{"compound": "(110) monoclinic AgMnBr₃ surface", "space_group": "C2/m, no. 12", "system": "11.5 Å film", "method": "SOGGA", "largest spin moment on one atom [μB]": 4.422}
{"compound": "Hf4Ni2AsP", "space_group": "P-1", "method": "r2SCAN+rVV10", "density of states within about 0.4 eV of the Fermi level [states/eV per atom]": 0.575}
{"compound": "tetragonal Nb₂TiMoC₄", "space_group": "I4̄m2, no. 119", "system": "neutral antisite niobium on the titanium sublattice (NbTi), 32-atom cell, from the pure elements", "method": "SevenNet-0 (machine-learned potential)", "formation energy [eV]": 1.13}
{"compound": "(100) TlSe-type In₀.₅Ga₀.₅Se surface", "system": "4.1 Å film", "method": "DFT (r2SCAN)", "mean distance to the nearest neighbour [Å]": 2.574, "distance between the film's outermost nuclei [Å]": 2.578, "shortest distance between two atoms [Å]": 2.420}
{"compound": "cubic V₁₅Rh", "space_group": "Pm3̄m, no. 221", "system": "titanium substitutional on vanadium (Ti_V) (site 4 of 4), 1 in 30", "method": "hybrid DFT (HSE06)", "remark": "doubtful: the cells may differ in a second way, such as a distortion that only some of them made, so their differences needn't come from the stated change", "density of states within about 0.4 eV of the Fermi level [states/eV per atom]": 1.022}
{"compound": "cubic RhPd₃", "space_group": "Pm3̄m, no. 221", "system": "neutral antisite palladium on the rhodium sublattice (PdRh), 32-atom cell", "method": "SCAN+rVV10", "density of states within about 0.4 eV of the Fermi level [states/eV per atom]": 1.590}
{"compound": "hexagonal Ca₆NiAs₂", "space_group": "P6̄2m, no. 189", "method": "PET-OMat-S (machine-learned potential)", "volume [Å³ per atom]": 26.8}
{"compound": "monoclinic La₆SbBi₃As₂", "space_group": "C2, no. 5", "method": "PET-OMAD-S (machine-learned potential)", "volume [Å³ per atom]": 33.2}
{"compound": "rhombohedral PtNiPb₂O₆", "space_group": "R3, no. 146", "system": "neutral vacant platinum site (VPt), 40-atom cell", "method": "hybrid DFT (HSE06)", "remark": "not the ground state", "density of states within about 0.4 eV of the Fermi level [states/eV per atom]": 0.203, "spin polarisation near the Fermi level [%]": 4.30, "net spin moment of the cell [μB]": 8.439, "largest spin moment on one atom [μB]": 1.760}
{"compound": "monoclinic Sc₈FeCu₂", "space_group": "C2/m, no. 12", "method": "MACE-MPA-0 (machine-learned potential)", "formation energy [eV per atom]": -0.15}
{"compound": "monoclinic LiBa₂ReN₄", "space_group": "P2₁/m, no. 11", "method": "MN15", "calculated widest gap near the Fermi level [eV]": 4.076, "calculated gap between filled and empty levels [eV]": 4.076}
{"compound": "monoclinic ordered PtS₀.₂₅Se₀.₇₅Te", "space_group": "Pm, no. 6", "system": "neutral vacant selenium site (VSe) (site 2 of 3), 24-atom cell", "method": "MS1", "density of states within about 0.4 eV of the Fermi level [states/eV per atom]": 0.353}
{"compound": "trigonal Hf₂ZrS₃Se₃", "space_group": "P31m, no. 157", "system": "2D sheet, 2 layers", "method": "HSEsol+SOC", "remark": "doubtful", "ionization potential [eV]": 6.26}
{"compound": "trigonal Hf₃Ta₂S₃Se₇", "space_group": "P3m1, no. 156", "system": "iodine substitutional on selenium (ISe) (site 4 of 7), 1 in 21", "method": "r2SCAN+D3(BJ)", "substitution energy [eV]": 0.62}
{"compound": "(100) monoclinic Hf₆CN₅ surface", "space_group": "C2/m, no. 12", "system": "20.3 Å film", "method": "DFT (LDA)", "remark": "doubtful: it includes the strain energy of another functional's geometry", "surface energy [J/m²]": 1.76}
{"compound": "monoclinic ordered CdS₀.₆Te₀.₄", "space_group": "Cm, no. 8", "system": "arsenic substitutional on sulfur (AsS) (site 2 of 3), 1 in 9", "method": "HISS", "calculated gap between filled and empty levels [eV]": 0.000}
{"compound": "monoclinic Y₂NiGe", "space_group": "P2₁/m, no. 11", "method": "DFT-PBEsol", "bulk modulus [GPa]": 85}
{"compound": "(112̄0) trigonal Ta₂V₂CN₃ surface", "space_group": "P3m1, no. 156", "system": "6.2 Å film", "method": "HSE12", "remark": "doubtful: it includes the strain energy of another functional's geometry", "surface energy [J/m²]": 1.19}
{"compound": "trigonal AuSnSb", "space_group": "P3m1, no. 156", "system": "neutral antisite tin on the gold sublattice (SnAu), 27-atom cell, from the pure elements", "method": "PET-MAD-S 1.6 (machine-learned potential)", "formation energy [eV]": 0.48}
{"compound": "rhombohedral SrSnS₃", "space_group": "R3̄, no. 148", "method": "DFT (LDA)", "calculated widest gap near the Fermi level [eV]": 1.451, "calculated gap between filled and empty levels [eV]": 1.451}
{"compound": "tetragonal Ga₂Te₅ (digallium pentatelluride)", "space_group": "I4/m, no. 87", "system": "chlorine substitutional on gallium (ClGa), 1 in 8", "method": "DFT-PBEsol", "lattice constant a [Å]": 7.852, "lattice constant c [Å]": 6.908, "mean distance from the doped site to its 4 nearest neighbours [Å]": 3.094, "change in volume per atom [%]": 0.768}
{"compound": "Fe2ZnAl", "space_group": "I-4m2", "system": "(100) surface, 3.6 Å film", "method": "DFT (r2SCAN)", "remark": "doubtful", "spin polarisation near the Fermi level [%]": -36.93}
{"compound": "tetragonal ordered Hf₄.₅Ti₀.₅In", "space_group": "P4/mmm, no. 123", "system": "neutral hydrogen interstitial defect (Hᵢ), 24-atom cell, from the pure elements", "method": "mBEEF", "remark": "doubtful: it includes the strain energy of another functional's geometry", "formation energy [eV]": -0.56}
{"compound": "Ta3MoGa2C2", "space_group": "P3m1", "system": "(11-20) surface, 4.6 Å film", "method": "DFT-PBEsol", "work function [eV]": 3.87}
{"compound": "triclinic Ga₆N₂PAs₃", "space_group": "P1, no. 1", "system": "neutral oxygen interstitial defect (Oᵢ), 24-atom cell, from the pure elements", "method": "DFT (r2SCAN)", "formation energy [eV]": -1.61}
{"compound": "CuAl2-type Ta₂Ni", "method": "DFT-PBEsol", "density of states within about 0.4 eV of the Fermi level [states/eV per atom]": 0.904, "shear modulus (Hill average) [GPa]": 90.63, "Young's modulus (Hill average) [GPa]": 240.8, "elastic constant C11 [GPa]": 350.0, "elastic constant C12 [GPa]": 204.1, "elastic constant C13 [GPa]": 149.0}
{"compound": "monoclinic HfNi₂Si₃", "space_group": "C2/m, no. 12", "method": "r2SCAN+rVV10", "density of states within about 0.4 eV of the Fermi level [states/eV per atom]": 0.330}
{"compound": "Fe6CoPt", "space_group": "P4/mmm", "method": "DFT (r2SCAN)", "density of states within about 0.4 eV of the Fermi level [states/eV per atom]": 0.465, "spin polarisation near the Fermi level [%]": -45.89, "largest spin moment on one atom [μB]": 2.985}
{"compound": "tetragonal CrPd₅P", "space_group": "P4/mmm, no. 123", "method": "BLYP", "density of states within about 0.4 eV of the Fermi level [states/eV per atom]": 0.681, "spin polarisation near the Fermi level [%]": 67.53, "largest spin moment on one atom [μB]": 3.478}
{"compound": "(010) monoclinic ordered Mg₀.₂Cd₀.₆Hg₀.₂Te surface", "space_group": "Cm, no. 8", "system": "9.2 Å film", "method": "rMS-RPBEl", "remark": "doubtful: it includes the strain energy of another functional's geometry", "surface energy [J/m²]": 0.14}
{"compound": "tetragonal AgGaAl₅", "space_group": "P4/mmm, no. 123", "system": "mercury substitutional on gallium (HgGa), 1 in 4", "method": "rMS-RPBEl", "density of states within about 0.4 eV of the Fermi level [states/eV per atom]": 0.397}
{"compound": "monoclinic ordered BeMg₂.₅Zn₀.₅S₄", "space_group": "C2, no. 5", "method": "DFT-PBEsol", "remark": "doubtful: it relaxed to a cell whose proportions differ from the given one's by over 8%", "hole mass (harmonic mean over directions) [m_e]": 0.585, "energy of mixing from BeZn3S4 and BeMg3S4 in the I-42m structure [meV/atom]": 2.227}